Calculated properties

[r2SCAN] Ca2MnAlSe5 (space group #36): minimum aluminum–selenium bond distance d_min = 2.34 angstrom, minimum manganese–selenium bond distance d_min = 2.60 angstrom, minimum calcium–selenium bond distance d_min = 2.86 angstrom
[r2SCAN] Ti5Si (space group #155): average Bader volume per Ti atom = 14.7 Å3, average Bader volume per Si atom = 23.3 Å3
[r2SCAN] La5FeAu2 (space group #55): number of electrons in occupied 5d states per Au atom = 9.5, occupied Au 5d band center relative to the Fermi level = -4.91 eV
[HSE06] Ce10S19 (space group #86): calculated bandgap = 1.21 eV
[r2SCAN] Li3Au5 (space group Cmmm): 450 nm reflectance = 58 %, 550 nm reflectance = 69 %, 633 nm reflectance = 79 %, 650 nm reflectance = 80 %
[r2SCAN] Ca3RuC4 (space group #12): elastic modulus c46 = 6.9 GPa
[r2SCAN] calcium thiosilicate (space group #4): number of electrons in occupied 3p states per Si atom = 2.3, number of electrons in occupied 3p states per S atom = 5.0, band center ε_3p − E_VBM of occupied S states = -1.88 eV
[r2SCAN+rVV10] RbK2OI (space group P4/mmm): energy offset between the first and second valence bands = 0.11 eV
[r2SCAN] PuMn2 (space group #166): bare intraband plasma frequency ħω_p = 2.74 eV, lowest bare plasma energy over all polarisations = 2.62 eV, first (lowest) plasmon energy = 13.97 eV, LSPR quality factor −ε′/ε″ (λ = 633 nm) = 0.22, solar absorptivity of the opaque material = 38 %, VLT (10 nm film) = 20 %
[r2SCAN] Cr2MnIr9 (space group #2): electronic density of states N(EF) with SO coupling = 0.77 per eV per atom, SOC-corrected cohesive energy = 5.80 eV atom⁻¹
[r2SCAN+U] Zn2Ni3O8 (space group C2/m): electron DOS mass mde = 2.9 mₑ, NC (300 K) = 1.3e+20 cm^-3, energy separation to the next conduction band = 0.14 eV, hole effective mass mh* = 3.0 mₑ, mdh* = 5.9 mₑ, valence band effective density of states Nv at 300 K = 3.6e+20 cm^-3
[r2SCAN] LaMg3In2 (space group #71): 450 nm reflectance = 60 %, 550 nm reflectance = 67 %, 633 nm reflectance = 64 %, 650 nm reflectance = 63 %